DFT results

crystal & symmetry & system & method & remark & result \\
\hline
LiF(211) slab & No. 225 & 15.5 Å slab, with a stepped cut in a cell of 5.64 × 6.91 Å, for the F atom 1.48 Å below the outermost atom & r²SCAN & the clean faces are a reconstruction, which may need heat to form & Bader charge -0.91 e; shortest F-Li distance 1.891 Å \\
outward diffusion of B at the Ni-terminated δ-Ni2Si(100) surface & - & axes b < a < c, 1.9 B atoms/nm², from its most stable site 2.15 to 4.3 Å deep to that up to 2.15 Å deep & rev-vdW-DF2 & not checked against measurements; a host atom moved far off its site; metastable, as a structure with a displaced host atom lies lower; a whole plane shifted sideways, so it may depend on the slab's size & overall barrier (without zero-point energy) 0.55 eV; zero-point correction to the barrier 0 eV; rate prefactor (300 °C) 5.8e+12 s⁻¹ \\
amorphous In-Ga-Zn oxide (In:Ga:Zn = 2:1:2) & - & Zn atom (bonded to 4 O at 1.90 to 2.17 Å), defect-free, quenched sample 7 & LAK on r²SCAN geometries & such values missed their lab check; a learned potential made the glass & quadrupole coupling C_Q of ⁶⁷Zn 21.0 MHz \\
short-circuited Mo(110)/Pca2_1-ZrO2(001)/Mo(110) heterostructure & - & 8 cation planes thick, bcc Mo strained to fit the film, abrupt single-domain model, polarization counted from cubic fluorite, with 1/2 N added for each outermost cation at its top interface, polarized toward the top interface & TASK on r²SCAN+rVV10 geometries & the same calculation in HSE06 missed its lab check & electron barrier (interface that the polarization points away from) 1.64 eV; electron barrier (interface that the polarization points toward) 1.04 eV; hole barrier (interface that the polarization points away from) 3.51 eV; hole barrier (interface that the polarization points toward) 4.10 eV \\
an extra H atom in amorphous Ru72B28 & - & mean over cells, no tunneling & RPBE + harmonic transition-state theory on rescaled r²SCAN geometries and vibrations & the same calculation in r2SCAN missed its lab check on diffusion barriers; for H in metallic glasses such barriers are mostly above the measured ones; a learned potential made the glass; may be off by several orders of magnitude & log10 of the diffusivity in m²/s (25 °C) -18.4; log10 of the diffusivity in m²/s (100 °C) -16.0; log10 of the diffusivity in m²/s (400 °C) -11.9 \\
single Mo adatom on Pt(111) with both in-plane lattice constants reduced by 1.5% & - & - & GGA-PBEsol & the same calculation in r2SCAN+rVV10 missed its lab check on metal adatoms & adsorption energy from the free atom (negative if bound) -5.131 eV \\
COOH* on Ir(211) at an EtCp precoverage of 1.6 nm⁻² & - & 1.82 nm² cell & rev-vdW-DF2 & this method missed its lab check on clean surfaces & formation energy (against H2O(g), CH4(g) and H2(g)) 0.62 eV \\
InAl7N8 & No. 8 & rhenium replacing aluminum (Re(Al)), an ordered alloy, on the 4b site with 4 N neighbours at a mean 1.90 Å & DD-RSH-CAM & - & highest stable charge 4 e; lowest stable charge -1 e \\
OH/H-terminated AlN(10-10) (one OH on each surface Al, one H on each surface N) & - & band of the Al-O stretch of OH bonded to Al (2 modes per cell) at the reacting site after the step O-H* + MoO2Cl2 → O-MoO2Cl* + HCl, 0.9 nm² cell & r²SCAN+rVV10 & the product may have lower forms & harmonic wavenumber of the band's lowest mode 774 cm-1; harmonic wavenumber of the band's highest mode 794 cm-1; harmonic wavenumber (as seen by a field normal to the surface) 783 cm-1; harmonic wavenumber (as seen by a field parallel to the surface) 778 cm-1 \\
pristine NiO(100) surface & - & reaction NiCl2(NH3)2* + 2 H* (on O) → Ni vacancy holding 2 H + NiCl2(NH3)2(g) at a top Ni atom (originally bonded to 5 O), 1.38 nm² cell & r²SCAN+rVV10 & not checked against measurements; another spin state is close in energy & desorption energy of the etch product 2.60 eV \\
HfC & Fm-3m & B trapped at a vacancy of Hf, B next to 4 C, host C displaced off the lattice sites, including the vacancy's formation, B taken from B2H6 with release of H2, removed Hf referred to the pure element & r²SCAN+rVV10 on rescaled r²SCAN geometries & not checked against measurements & solution energy (without zero-point energy) 7.34 eV; solution energy (with zero-point energy from r2SCAN) 6.99 eV \\
HfO2 & - & lattice O atom given an initial recoil energy, monoclinic baddeleyite structure, axes a < b < c, β = 99°, bonded to 3 Hf, 192-atom cell at 0 K, kicked along [1 -0.98 0.34], 17° from pointing at a bonded neighbour, on a line that passes 0.6 Å from the Hf atom 2.0 Å ahead, one trajectory after a recoil of 42.8 eV & r²SCAN molecular dynamics & the pseudopotentials are a few % off in the closest collision & time of the highest potential energy 5.7 fs; distance of the struck atom from its site (at the highest potential energy) 1.03 Å; closest Hf-Hf approach in the cell 2.75 Å; closest Hf-O approach in the cell 1.18 Å; closest O-O approach in the cell 1.43 Å \\
bare zinc-blende ZnS(110) & - & Si atom (in Cl3Si; bonded to 3 Cl, and to S of the surface) of reacted SiCl4 (split into Cl3Si (on S and Zn) and Cl (on Zn)), coverage 0.82 per nm² & PBEsol ΔSCF on r²SCAN+rVV10 geometries & its lab check passed, but had no case like this; other products may be lower & core-level Si 2p3/2 binding energy (from the vacuum level of the adsorbate-free surface, calibrated to one measured line) 107.87 eV \\
otherwise clean GaAs(111)A-2×2 & - & reaction C2H5* + H* → C2H6(g) (recombinative desorption) at two bonded surface atoms (Ga-C2H5 and As-H), 1.66 nm² cell & r²SCAN+rVV10 & this method missed its lab check on barriers; a higher saddle may lie on the way & activation barrier 1.42 eV; reverse barrier (from the adsorbed products) 2.05 eV \\
rhombohedral BaTiO3 & - & gallium replacing titanium (Ga(Ti)) & DD-RSH-CAM & - & displacement of the Ga atom from the lattice site (charge +1) 0.39 Å \\
cubic Y2O3 & - & fluorine–germanium complex (F(O)–Ge(Y)), charge -2, on the Y site with 6 O at 2.25 to 2.33 Å & r²SCAN & - & Bader charge of Y (one atom 3.6 Å from the defect's centre) 2.12 e; Bader charge of Y (one atom 3.9 Å from the defect's centre) 2.14 e; Bader charge of O (one atom 4.0 Å from the defect's centre) -1.46 e; Bader charge of O (one atom 4.1 Å from the defect's centre) -1.46 e; Bader charge of O (one atom 4.3 Å from the defect's centre) -1.43 e; Bader charge of Y (mean over 2 atoms 4.5 Å from the defect's centre) 2.21 e \\